gas-phase ion-pair dissociation e⁻ + TeHI → TeH⁺ + I⁻ + e⁻ by ωB97M-V//ωB97X-D3(BJ) (remark: not checked against measurements) -> thermochemical threshold at 0 K 7.60 eV
amorphous SiO2 of low density, one N2 molecule, at one cell's lowest site, centred 3.29 Å from the nearest atom of the undisturbed glass, closest contact N to O 3.29 Å by PBE0-D3(BJ) on r²SCAN+rVV10 geometries (remark: not checked against measurements; the glass is a bond-switching model) -> insertion energy (from the gas phase, negative when bound) -0.26 eV
reaction in water of the NH₂O⁻ anion with the silicon nitride model compound Si(NHSiH₃)₂F-NHSiH₃ to break the Si–N bond, extra explicit waters: 3, etchant: 1 M, mechanism: associative by r²SCAN-D4/SMD//B3LYP-D4 (remark: this method missed its lab check; the vibrations don't confirm a saddle) -> free energy of the Si–O bond-forming transition state TS1 relative to the isolated reactants at 25 °C 22.4 kJ mol⁻¹
the gas-phase dissociation TiH → Ti + H by ωB97M-V//ωB97X-D3(BJ) (remark: not checked against measurements; a ground state's spin is unsure) -> bond dissociation energy (BDE) at 0 K 2.27 eV